DFT results

With r2SCAN+rVV10, we obtain for Mg5SrBr12 (C2/m, no. 12) a m_e* along a of 0.29 m₀, a conduction-band effective mass along b of 0.29 m₀ and an electron effective mass perpendicular to the ab plane of 0.38 m₀.
Calculations on HfSrAs2 (R3m, no. 160) with r2SCAN+rVV10 yield a mean Bader atomic volume of strontium of 19.7 Å³, a mean Bader atomic volume of hafnium of 14.5 Å³ and a mean Bader atomic volume of arsenic of 32.2 Å³.
With DFT-r2SCAN, we obtain for BiNbTi2 (P4/mmm, no. 123) a n(Ti 3d) per atom summed over filled states of 2.9, a Ti 3d-band center vs. E_F (occupied states) of -1.41 eV, a n(Nb 4d) per atom summed over filled states of 4.5, a Nb 4d-band center vs. E_F (occupied states) of -1.54 eV, a n(Bi 6s) per atom summed over filled states of 1.6 and a Bi 6s-band center vs. E_F (occupied states) of -11.95 eV.
With DFT-r2SCAN, we obtain for CuLiBr2 (I-42d, no. 122) an E_hull of 30 meV per atom, a cohesion energy of 3.06 eV/atom and a density ρ of 4.03 g/cm^3.
With DFT-r2SCAN, we obtain for Au2CuMn (Pmmn, no. 59) a worst-axis ρ_0λ of 10.7 ×10⁻¹⁶ Ω m² and a spin polarization of the current of 35 %.
With r2SCAN+U, we obtain for CrCoO3 (R-3, no. 148) an E_hull of 61 meV per atom and a density ρ of 5.79 g/cm^3.
Calculations on ThPbAg2Br8 (P-1, no. 2) with r2SCAN+rVV10 yield a V/N of 32 Å3/atom.
With DFT-r2SCAN, we obtain for In2AuLa (Cmcm, no. 63) a mean Bader atomic volume of lanthanum of 23.8 Å³, a mean Bader atomic volume of gold of 27.3 Å³ and a mean Bader atomic volume of indium of 23.9 Å³.
With r2SCAN+U+rVV10, we obtain for VZnCsCl6 (C2, no. 5) a first-neighbor distance r(V–Cl) of 2.37 Å, a first-neighbor distance r(Zn–Cl) of 2.43 Å and a first-neighbor distance r(Cs–Cl) of 3.41 Å.
With DFT-r2SCAN, we obtain for NiBa2N2 (I4/mmm, no. 139) a net spin moment of 0.0 μB per atom.
Calculations on AgRh2Mg6 (P42/mnm, no. 136) with DFT-r2SCAN yield a mean Bader atomic volume of magnesium of 6.9 Å³, a mean Bader atomic volume of rhodium of 43.9 Å³ and a mean Bader atomic volume of silver of 26.8 Å³.
With DFT-r2SCAN, we obtain for Hf4ON (P21/c, no. 14) an elastic stiffness C44 of 104 GPa, an elastic stiffness C55 of 130 GPa, an elastic stiffness C66 of 130 GPa, an elastic stiffness C15 of 0.4 GPa, an elastic stiffness C25 of -1.0 GPa and an elastic stiffness C35 of -0.6 GPa.